Computed values

Task: estimate the DFT (PBEsol) result for Sc3Co2Zn in P4/mmm.
Answer: elastic stiffness coefficient c<sub>33</sub> 156.8 GPa, elastic stiffness coefficient c<sub>44</sub> 55.21 GPa, ν<sub>VRH</sub> 0.296, aggregate compressional wave velocity V<sub>P</sub> 5.642 km/s, polycrystalline shear wave velocity 3.039 km/s and elastic Debye temperature θ<sub>D</sub> 403.4 K

Q: What does DFT (PBEsol) give for CaMnNiP2 in I-4m2?
A: The elastic stiffness coefficient c<sub>33</sub> is 86.22 GPa, the elastic stiffness coefficient c<sub>44</sub> is 93.23 GPa, the ν<sub>VRH</sub> is 0.190, the aggregate compressional wave velocity V<sub>P</sub> is 6.300 km/s, the polycrystalline shear wave velocity is 3.899 km/s and the elastic Debye temperature θ<sub>D</sub> is 530.0 K.

Task: estimate the r2SCAN meta-GGA result for RhNiCu<sub>4</sub> in P4/mmm, No. 123.
Answer: elastic stiffness coefficient c<sub>33</sub> 207.4 GPa, elastic stiffness coefficient c<sub>44</sub> 108.5 GPa, ν<sub>VRH</sub> 0.353, aggregate compressional wave velocity V<sub>P</sub> 5.255 km/s, polycrystalline shear wave velocity 2.504 km/s and elastic Debye temperature θ<sub>D</sub> 368.8 K

Q: What does DFT (PBEsol) give for Ta<sub>4</sub>PtNi in P4/mcc, No. 124?
A: The elastic stiffness coefficient c<sub>33</sub> is 457.5 GPa, the elastic stiffness coefficient c<sub>44</sub> is 103.9 GPa, the ν<sub>VRH</sub> is 0.318, the aggregate compressional wave velocity V<sub>P</sub> is 4.757 km/s, the polycrystalline shear wave velocity is 2.456 km/s and the elastic Debye temperature θ<sub>D</sub> is 323.0 K.

Q: What does DFT (PBEsol) give for TiNiSi2 in P4/nmm?
A: The elastic stiffness coefficient c<sub>33</sub> is 216.5 GPa, the elastic stiffness coefficient c<sub>44</sub> is 123.5 GPa, the ν<sub>VRH</sub> is 0.227, the aggregate compressional wave velocity V<sub>P</sub> is 7.357 km/s, the polycrystalline shear wave velocity is 4.372 km/s and the elastic Debye temperature θ<sub>D</sub> is 612.8 K.

Q: What does rVV10 give for Ag2TcBr6 in R-3?
A: The elastic stiffness coefficient c<sub>33</sub> is 32.86 GPa, the elastic stiffness coefficient c<sub>44</sub> is 10.10 GPa and the ν<sub>VRH</sub> is 0.325.

Q: What does DFT (PBEsol) give for V5B2C in I4/mcm?
A: The elastic stiffness coefficient c<sub>33</sub> is 476.1 GPa, the elastic stiffness coefficient c<sub>44</sub> is 209.9 GPa and the ν<sub>VRH</sub> is 0.202.

Task: estimate the DFT (PBEsol) result for Y<sub>2</sub>NiIn in P4/mmm, No. 123.
Answer: elastic stiffness coefficient c<sub>33</sub> 98.16 GPa, elastic stiffness coefficient c<sub>44</sub> 37.55 GPa, ν<sub>VRH</sub> 0.307, aggregate compressional wave velocity V<sub>P</sub> 4.188 km/s, polycrystalline shear wave velocity 2.210 km/s and elastic Debye temperature θ<sub>D</sub> 262.0 K

Q: What does DFT (PBEsol) give for RuGeSi in P4/nmm?
A: The elastic stiffness coefficient c<sub>33</sub> is 362.8 GPa, the elastic stiffness coefficient c<sub>44</sub> is 60.97 GPa, the ν<sub>VRH</sub> is 0.283, the aggregate compressional wave velocity V<sub>P</sub> is 6.106 km/s, the polycrystalline shear wave velocity is 3.360 km/s and the elastic Debye temperature θ<sub>D</sub> is 452.0 K.

Q: What does DFT (PBEsol) give for Zr<sub>5</sub>Ti<sub>3</sub>N<sub>8</sub> in P4/mmm, No. 123?
A: The elastic stiffness coefficient c<sub>33</sub> is 592.7 GPa, the elastic stiffness coefficient c<sub>44</sub> is 135.7 GPa and the ν<sub>VRH</sub> is 0.237.

Task: estimate the r2SCAN meta-GGA result for YZrCu<sub>4</sub>Si<sub>4</sub> in P4/mmm, No. 123.
Answer: elastic stiffness coefficient c<sub>33</sub> 236.7 GPa, elastic stiffness coefficient c<sub>44</sub> 95.53 GPa and ν<sub>VRH</sub> 0.256

Q: What does DFT (PBEsol) give for YRh<sub>2</sub>Sn in P6<sub>3</sub>/mmc, No. 194?
A: The elastic stiffness coefficient c<sub>33</sub> is 162.8 GPa, the elastic stiffness coefficient c<sub>44</sub> is 40.15 GPa, the ν<sub>VRH</sub> is 0.350, the aggregate compressional wave velocity V<sub>P</sub> is 4.586 km/s, the polycrystalline shear wave velocity is 2.200 km/s and the elastic Debye temperature θ<sub>D</sub> is 276.6 K.